First-principles data

We ran HSE06 on r2SCAN+rVV10 geometries on polar orthorhombic (Pca21) Hf0.5Zr0.5O2 with Mg on 3.12% of the cation sites and compensating vacancies on 1.56% of the O sites ((001) film at +1% biaxial strain, one quasi-random Zr16Hf15MgO63 cell, uniform polarization reversal with oxygen crossing the cation planes, through Pbcm) and found that its theoretical band gap (at the transition state) is 4.94 eV.
When rocksalt MgO with 2 Al_Mg and 2 N_O per 16 f.u. (lowest arrangement found, stress-free, space group Fmmm) is calculated with HSE06 on r2SCAN+rVV10 geometries (remark: not checked against measurements), the theoretical band gap is 5.27 eV.
When polar orthorhombic (Pca21) ZrO2 with La on 9.38% of the cation sites and V on 9.38% of the cation sites (σ = 0, one Zr26La3V3O64 SQS supercell, coherent polarization reversal with polar/spacer layer exchange) is calculated with HSE06 on r2SCAN+rVV10 geometries (remark: the polar phase is strongly distorted), the theoretical band gap (at the transition state) is 3.60 eV.
When wurtzite-type Al0.75Sc0.25N containing 2.08 at.% substitutional phosphorus on an anion basis (cell relaxed to zero stress, single Al36Sc12PN47 SQS, all units switched together via the layered hexagonal phase) is calculated with HSE06 on r2SCAN+rVV10 geometries, the theoretical band gap (at the transition state) is 2.68 eV.
When zb-AlN:In,Gd with In on 16.7% and Gd on 16.7% of cation sites (no applied stress, one SQS realization with cell contents Al32In8Gd8N48) is calculated with PBEsol (remark: the same calculation in HSE06 missed its lab check; 4f levels left out), the theoretical band gap (counting any defect levels) is 2.06 eV.
We ran HSE06 on r2SCAN+rVV10 geometries on polar orthorhombic (Pca21) Hf0.5Zr0.5O2 with Be on 3.12% of the cation sites and compensating vacancies on 1.56% of the O sites (Zr16Hf15BeO63 SQS supercell, one configuration, matched to the polar phase's (111) plane at 0% biaxial strain, own lowest-energy orientation) (remark: not checked against measurements) and found that its theoretical band gap (counting any defect levels) is 5.43 eV.
We ran HSE06 on r2SCAN+rVV10 geometries on zinc blende AlN with Sr on 4.17% of the cation sites and Zr on 4.17% of the cation sites (stress-free, one quasi-random Al44Sr2Zr2N48 cell) (remark: this method missed its lab check) and found that its theoretical band gap (counting any defect levels) is 2.96 eV.
When t-phase ZrO2 (space group P42/nmc) with 6.25 cation% Y and 3.12 cation% W (no applied stress, one SQS realization with cell contents Zr29Y2WO64) is calculated with r²SCAN (remark: not checked against measurements), the theoretical band gap (counting any defect levels) is 3.40 eV.
When Be-substituted ZnO in the layered hexagonal phase, kept flat, with Be at 25% cation-site occupancy (in-plane lattice fixed to that of wurtzite (0001) at +3% biaxial strain, one Zn36Be12O48 special quasirandom structure) is calculated with r2SCAN+rVV10 (remark: the same calculation in HSE06 missed its lab check), the theoretical band gap (counting any defect levels) is 2.17 eV.
When Hf0.5Zr0.5O2 with the monoclinic P21/c structure and dual cation substitution by La (9.38%) and P (9.38%) (no applied stress, one SQS realization with cell contents Hf13Zr13La3P3O64) is calculated with HSE06 on r2SCAN+rVV10 geometries (remark: not checked against measurements), the theoretical band gap (counting any defect levels) is 5.23 eV.
We ran HSE06 on r2SCAN+rVV10 geometries on a MgO/ZnO superlattice (rock salt, (001) orientation) (2 cation layers alternating with 2, no applied stress, P4/nmm space group) (remark: not checked against measurements) and found that its theoretical band gap is 3.95 eV.
We ran r2SCAN+rVV10 on polar orthorhombic (Pca21) ZrO2 with Ba on 6.25% of the cation sites and compensating vacancies on 3.12% of the O sites (Zr30Ba2O62 SQS supercell, one configuration, matched to the polar phase's (111) plane at -2% biaxial strain, own lowest-energy orientation) (remark: not checked against measurements) and found that its theoretical band gap (counting any defect levels) is 4.15 eV.